Calculated properties

We ran DD-r2SCAN on Sn_Si-P_Si in α-quartz SiO2 (P3_221, #154) (total magnetization (μB): 1 for q = 0, 0 for q = -1, metastable minimum for q = -1) (remark: such values missed their lab check) and found that its relaxation energy (charge 0, from the geometry of charge -1) is 1.63 eV, its Huang Rhys factor (charge 0, from the geometry of charge -1) is 57, its effective phonon energy (charge 0, along the 0/-1 configuration coordinate) is 24 meV, its relaxation energy (charge -1, from the geometry of charge 0) is 1.69 eV, its Huang Rhys factor (charge -1, from the geometry of charge 0) is 60 and its effective phonon energy (charge -1, along the 0/-1 configuration coordinate) is 24 meV.
When interstitial N in HfZrO4 (Pc) (net spin 0 μB at charge +5 and 1 μB at charge +4, in a metastable form at charge +4) is calculated with r2SCAN (remark: a lower electronic state was found; one charge is never the lowest (negative U); an unsure charge correction; one charge would lose its carrier to a band; a lower structure may be missing; from an extrapolated curve; such values missed their lab check), the relaxation energy (charge +4, from the geometry of charge +5) is 4.55 eV.
When H_i-Ti_Si in beta-Si3N4 (total magnetization (μB): 1 for q = 0, 0 for q = -1, metastable minimum for q = 0) is calculated with HISS (remark: a lower electronic state was found; such values missed their lab check), the relaxation energy (charge 0, from the geometry of charge -1) is 2.45 eV and the relaxation energy (charge -1, from the geometry of charge 0) is 3.91 eV.
We ran HSE06 on the point defect Al_Si in 4H-SiC (at the h site of Si, total magnetic moment 1 μ_B for q = 0 and 0 μ_B for q = -1) (remark: from an extrapolated curve; such values missed their lab check) and found that its relaxation energy (charge 0, from the geometry of charge -1) is 0.14 eV and its Huang Rhys factor (charge 0, from the geometry of charge -1) is 1.9.
When the point defect Mg_Hf in hafnium oxide HfO2 (Pca2_1, #29) (spin-polarized, total moment 1 μB at charge state -1 and 0 μB at charge state -2) is calculated with r2SCAN (remark: one charge is never the lowest (negative U); from an extrapolated curve; such values missed their lab check), the relaxation energy (charge -1, from the geometry of charge -2) is 0.83 eV and the Huang Rhys factor (charge -1, from the geometry of charge -2) is 24.
When Os on In's site in bixbyite In2O3 (Ia-3) (on the In site with 6 O neighbours at a mean 2.19 Å, net spin 2 μB at charge +3 and 3 μB at charge +2, in a metastable form at charge +2) is calculated with HISS (remark: such values missed their lab check), the relaxation energy (charge +3, from the geometry of charge +2) is 1.12 eV, the Huang Rhys factor (charge +3, from the geometry of charge +2) is 29, the effective phonon energy (charge +3, along the +3/+2 configuration coordinate) is 35 meV, the relaxation energy (charge +2, from the geometry of charge +3) is 1.28 eV, the Huang Rhys factor (charge +2, from the geometry of charge +3) is 33 and the effective phonon energy (charge +2, along the +3/+2 configuration coordinate) is 36 meV.
When Va_Ga-Ca_Ga in monoclinic Ga2O3 (Ga sites: CN = 4 to O, d_avg = 1.84 Å, and CN = 6 to O, d_avg = 2.00 Å, M = 2 μB (q = 0), 1 μB (q = -1)) is calculated with HSE06 (remark: the same atoms are lower as another defect; such values missed their lab check), the relaxation energy (charge 0, from the geometry of charge -1) is 1.12 eV, the Huang Rhys factor (charge 0, from the geometry of charge -1) is 30, the effective phonon energy (charge 0, along the 0/-1 configuration coordinate) is 31 meV, the relaxation energy (charge -1, from the geometry of charge 0) is 1.32 eV, the Huang Rhys factor (charge -1, from the geometry of charge 0) is 33 and the effective phonon energy (charge -1, along the 0/-1 configuration coordinate) is 35 meV.
When Si_i-Bi_Si in diamond cubic Si (spin-polarized, total moment 0 μB at charge state +3 and 1 μB at charge state +2) is calculated with DD-r2SCAN (remark: one charge is never the lowest (negative U); the pair isn't bound at some charges; such values missed their lab check), the relaxation energy (charge +3, from the geometry of charge +2) is 0.35 eV, the Huang Rhys factor (charge +3, from the geometry of charge +2) is 18, the effective phonon energy (charge +3, along the +3/+2 configuration coordinate) is 19 meV, the relaxation energy (charge +2, from the geometry of charge +3) is 0.20 eV, the Huang Rhys factor (charge +2, from the geometry of charge +3) is 10 and the effective phonon energy (charge +2, along the +3/+2 configuration coordinate) is 19 meV.
When the point defect Fe_i in α-Al2O3 (total magnetization (μB): 0 for q = +2, 1 for q = +1, metastable minimum for q = +1) is calculated with r2SCAN (remark: the spin is unsure; a lower electronic state was found; such values missed their lab check), the relaxation energy (charge +2, from the geometry of charge +1) is 1.56 eV, the Huang Rhys factor (charge +2, from the geometry of charge +1) is 19, the effective phonon energy (charge +2, along the +2/+1 configuration coordinate) is 76 meV, the relaxation energy (charge +1, from the geometry of charge +2) is 1.59 eV, the Huang Rhys factor (charge +1, from the geometry of charge +2) is 20 and the effective phonon energy (charge +1, along the +2/+1 configuration coordinate) is 74 meV.
When the point defect C_O in baddeleyite (ZrO2) (oxygen site having 4 zirconium neighbours, mean distance 2.21 Å, excess of spin-up over spin-down worth 1 μB at charge -1 and 0 μB at charge -2) is calculated with DD-r2SCAN (remark: one charge is never the lowest (negative U); such values missed their lab check), the relaxation energy (charge -1, from the geometry of charge -2) is 0.95 eV, the Huang Rhys factor (charge -1, from the geometry of charge -2) is 20, the effective phonon energy (charge -1, along the -1/-2 configuration coordinate) is 39 meV, the relaxation energy (charge -2, from the geometry of charge -1) is 0.96 eV, the Huang Rhys factor (charge -2, from the geometry of charge -1) is 20 and the effective phonon energy (charge -2, along the -1/-2 configuration coordinate) is 41 meV.
When H_i-O_N in alpha-GaN (total magnetization (μB): 1 for q = +1, 0 for q = 0, metastable minimum for q = +1) is calculated with DD-r2SCAN (remark: one charge is never the lowest (negative U); the pair isn't bound at some charges; such values missed their lab check), the relaxation energy (charge +1, from the geometry of charge 0) is 0.95 eV, the Huang Rhys factor (charge +1, from the geometry of charge 0) is 23, the effective phonon energy (charge +1, along the +1/0 configuration coordinate) is 38 meV, the relaxation energy (charge 0, from the geometry of charge +1) is 1.31 eV, the Huang Rhys factor (charge 0, from the geometry of charge +1) is 26 and the effective phonon energy (charge 0, along the +1/0 configuration coordinate) is 47 meV.
We ran HSE06 on Al on Zn's site next to Li on Zn's site in InGaZnO4 (P2/m) (with its cations ordered, net spin 1 μB at charge +1 and 0 μB at charge 0) (remark: from an extrapolated curve; such values missed their lab check) and found that its relaxation energy (charge +1, from the geometry of charge 0) is 1.22 eV and its Huang Rhys factor (charge +1, from the geometry of charge 0) is 45.